Simulation summary

Within DFT-r2SCAN, MgZn2F6 (space group P42/mnm) is found to have a Mg root mean square displacement (1D RMSD) at 298 K of 0.082 Å, a Zn root mean square displacement (1D RMSD) at 298 K of 0.083 Å and a F root mean square displacement (1D RMSD) at 298 K of 0.101 Å.
MgS (space group R3m) was studied in DFT-r2SCAN, where its Mg root mean square displacement (1D RMSD) at 298 K equals 0.112 Å and its S root mean square displacement (1D RMSD) at 298 K equals 0.105 Å.
Within r2SCAN+rVV10, LaYSe3 (space group Pnma) is found to have a La root mean square displacement (1D RMSD) at 298 K of 0.084 Å, an Y root mean square displacement (1D RMSD) at 298 K of 0.090 Å and a Se root mean square displacement (1D RMSD) at 298 K of 0.089 Å.
Cu2MgF6 (space group Pnnm) was studied in DFT-r2SCAN, where its Cu root mean square displacement (1D RMSD) at 298 K equals 0.091 Å, its Mg root mean square displacement (1D RMSD) at 298 K equals 0.093 Å and its F root mean square displacement (1D RMSD) at 298 K equals 0.108 Å.